Computed values

| Compound | System | Method | Remark | per-cell infrared absorption intensity for light polarized normal to the surface [km/mol] |
|---|---|---|---|---|
| Si(001)-2×1 with all other surface sites capped by H | band of the Si-H stretch of SiH bonded to three Si (one mode per cell) at the reacting site after the step BH3(g) → BH2* + H* (at neighbouring atoms of two dimers in one row (bare Si and bare Si)), in-plane cell area of 2.4 nm² | rev-vdW-DF2 | not checked against measurements; the product may have lower forms | 10 |
| (101) surface of α-cristobalite SiO2 with 4.9 Q³ silanols/nm² | band of the skeletal bend at C bonded to three C and Ru (mixed with the symmetric Ru-C stretch of C bonded to three C and Ru; C-C stretch of CH3 bonded to C; the 2nd highest in wavenumber of 4 such; one mode per cell) at the reacting site after the step O-H* + Ru(EtCp)(dmpd) → O-Ru(dmpd)* + EtCpH (dmpd = 2,4-dimethylpentadienyl), in-plane cell area of 1.6 nm² | r2SCAN+rVV10 | not checked against measurements; the product may have lower forms | 0.0 |